Simulation summary

Calculations on Ho on Bi's site in BiCuPdSe3 (P212121) (in the growth that favours it most) with r2SCAN with HSE06 band edges yield a formation energy with the Fermi level at midgap of 1.16 eV.
With r2SCAN+rVV10 with HSE06 band edges, we obtain for a substitutional Cl impurity at the O site in SrBi2O4 (strontium bismuth oxide) (C2/m) (4i site at (0.21, 0, 0.85)) (remark: further charges may be stable) a no-phonon line energy for hole trapping by the defect in charge state -1 of 3.00 eV, a dFC (hole capture, initial charge state -1) of 0.87 eV, a mean energy of the phonons coupled to hole capture by a centre of charge -1 of 28 meV, a lower-bound estimate of the Huang–Rhys parameter S for hole trapping in charge state -1 of 31.4, a classical hole capture barrier from the configuration coordinate diagram (initial charge -1) of 1.30 eV and a PL band maximum ħω_max for radiative capture of a VBM hole in charge state -1 of 2.13 eV.
With DD-RSH-CAM, we obtain for a substitutional Zr impurity at the La site in La3AgSiSe7 (P6_3) a (+/0) defect level above the top of the valence band of 1.82 eV and a (+/0) defect level below the bottom of the conduction band of 0.70 eV.
With HSE06 hybrid DFT, we obtain for a substitutional Mo impurity at the Ta site in B-tantalum pentoxide a free-to-bound emission linewidth at room temperature (hole capture in charge state 0) of 0.72 eV.